Compound  Space group  System  Theory  Remark  Electron work function [eV]
NbSn2S6  P-31m, trigonal  freestanding sheet, number of layers: 1  r2SCAN+D3(BJ)  doubtful: the cells may differ in a second way, such as a distortion that only some of them made, so their differences needn't come from the stated change  6.11
CaAuZn2  Cmcm, orthorhombic  (001) facet, 10.2 Å thick film  LDA  -  4.10